Simulation summary

Q: What does PET-OMat-S+D3(BJ) (machine-learned potential) give for ZrSn2S3Se3 (P3m1) (-1% biaxial strain in the (0001) plane)?
A: The volume is 23.7 Å3/atom.

Q: What does HSE06 give for BaPd2Al3 (P6/mmm)?
A: The density of states within about 0.2 eV of the Fermi energy is 0.572 states/eV per atom.

Task: estimate the rVV10 result for Ga4TeSeS2 (Cm).
Answer: calculated band gap Eg 0.41 eV

Q: What does r2SCAN give for Mg2CdZnO4 (R-3m) (at 15 GPa)?
A: The mean κ_lat (T = 300 K) is 14.71 W/(m·K), the 300 K lattice thermal conductivity (LTC) transverse to the c axis is 16.87 W/(m·K), the κph ∥ c at room temperature is 10.37 W/(m·K) and the isotopically pure lattice thermal conductivity κ_pure at room temperature, averaged over x, y and z is 15.39 W/(m·K).

Q: What does PET-OMat-S (machine-learned potential) give for Zr2TaNbGe2 (Immm) (-3% biaxial strain in the (001) plane) (remark: without LO-TO splitting)?
A: The top zone-centre optical mode is 300 cm^-1.

Q: What does r2SCAN give for MoZn5 (Cmmm)?
A: The volume is 14.0 Å3/atom.

Q: What does PET-OMAD-S (machine-learned potential) give for Pt3Rh (Pm-3m) (remark: without LO-TO splitting)?
A: The top zone-centre optical mode is 213 cm^-1.

Task: estimate the vdW-DF3-opt1 result for Ti3Cu4Ge2 (P-62m).
Answer: volume 13.8 Å3/atom